Simulation summary

r2SCAN predicts that Nb2SiB (P63/mmc) has a mean density of states in a window of roughly ±0.4 eV centred on EF of 0.404 states/eV per atom.